First-principles data

[HSE] trigonal MgZn2N2(11-20) (P-3m1), thickness t = 5.0 Å: E_vac − E_CBM = 4.5 eV
[LDA] KLiS, (100) thin film, approximately 13 Å thick: E_vac − E_CBM = 1.5 eV
[r2SCAN+rVV10] WTe2 (P-6m2), sheet, 2 layers: E_vac − E_CBM = 3.7 eV
[WC] monoclinic Pb2CdSeTe2(110) (C2/m), thickness t = 4.2 Å: E_vac − E_CBM = 3.3 eV
[r²SCAN] trigonal KMnSbI6(11-20) (P312), thickness t = 7.6 Å: E_vac − E_CBM = 4.0 eV
[HSE] KLiO (Cmce), (110) surface, 12.8 Å film: E_vac − E_CBM = 0.8 eV
[PBEsol+D3(BJ)] GaSiO3 (P-31m), (11-20) surface, 9.4 Å film: E_vac − E_CBM = 4.0 eV
[r2SCAN+D3(BJ)-ATM] H3OBr, neutral H vacancy in a sheet, 35-atom cell (remark: doubtful): E_vac − E_CBM = 6.5 eV
[LDA] monoclinic CdZn3S2Se2(010) (Cm), thickness t = 7.9 Å: E_vac − E_CBM = 3.9 eV
[HSE] tetragonal Cd5S4Te(100) (I-4m2), thickness t = 4.2 Å: E_vac − E_CBM = 3.5 eV
[HSE12] AgBS2, (001) thin film, thickness: approx. 9 Å, indexing: ordered cell, substitution: Se for outermost S: E_vac − E_CBM = 3.8 eV
[TM] PbVO3Cl (Pnma), (001) surface, 10.7 Å film: E_vac − E_CBM = 5.3 eV
[N12-SX] Li2TeS3 (P21/c), (001) surface, 7.7 Å film: E_vac − E_CBM = 4.0 eV
[r²SCAN] orthorhombic AlB2PAs2(100) (Imm2), thickness t = 7.0 Å: E_vac − E_CBM = 4.8 eV
[GGA-PBEsol] monoclinic Ba4SbI5(100) (C2/m), thickness t = 10.1 Å: E_vac − E_CBM = 2.7 eV
[HSE] monoclinic Cs2Al2P2S(010) (C2/m), thickness t = 9.9 Å: E_vac − E_CBM = 1.7 eV